{"formula": "CuAg3Bi2O6", "sg": "Pc", "xc": "hybrid DFT (HSE06)", "mean atomic volume [Å3/atom]": 14.8}
{"formula": "cotunnite-type zirconium(IV) oxide", "sg": "Pnma, No. 62", "xc": "DFT (r2SCAN)", "E_onset (α = 10 μm⁻¹) [eV]": 5.056, "R at 589 nm [%]": 17.61, "refractive index at 589 nm": 2.446, "extinction coefficient k at 589 nm": 0.000, "extinction coefficient k at 193 nm": 1.088, "measured": "ZrO2 (phase not stated): refractive index 2.15"}
{"formula": "MoNbSe6W", "sg": "Cm, No. 8", "xc": "DFT (r2SCAN)", "density of electronic states g(E) within roughly 0.4 eV on either side of the Fermi level [states/eV per atom]": 0.360}
{"formula": "Fe2V3", "sg": "P4/mmm, No. 123", "xc": "DFT (PBEsol)", "remark": "doubtful: two programs disagree under PBEsol", "net magnetization [μ_B/atom]": 0.21}
{"formula": "(100)-oriented Al4Ge2La2Ni surface", "sg": "I4/mmm, No. 139", "case": "4.2 Å film", "xc": "r²SCAN+rVV10", "electron work function [eV]": 3.71}
{"formula": "La3Cu4In4", "sg": "I-43m", "xc": "TM", "density of electronic states g(E) within roughly 0.4 eV on either side of the Fermi level [states/eV per atom]": 0.487}
{"formula": "Ru", "sg": "R-3m", "case": "(11-20) surface, 5.4 Å film", "xc": "DFT (r2SCAN)", "density of electronic states g(E) within roughly 0.2 eV on either side of the Fermi level [states/eV per atom]": 1.136}
{"formula": "BiO6PtRa", "sg": "P312, No. 149", "case": "neutral oxygen self-interstitial, 27-atom cell", "xc": "r²SCAN+rVV10", "density of electronic states g(E) within roughly 0.4 eV on either side of the Fermi level [states/eV per atom]": 0.669}
{"formula": "(100)-oriented NSb2Sr4 surface", "sg": "I4/mmm, No. 139", "case": "7.5 Å film", "xc": "DFT (r2SCAN)", "E_surf [J/m^2]": 0.71}
{"formula": "(110)-oriented CdRaSb2Sr surface", "sg": "Cmc21, No. 36", "case": "9.4 Å film", "xc": "HISS", "calculated energy gap [eV]": 1.39}
{"formula": "InSb3Te6", "sg": "Pm, No. 6", "xc": "rev-vdW-DF2", "ΔHf [eV per atom]": -0.16}
{"formula": "GaMgRu", "sg": "Amm2, No. 38", "xc": "DFT-LDA", "remark": "doubtful: it includes the strain energy of another functional's geometry", "ΔHf [eV per atom]": -0.24}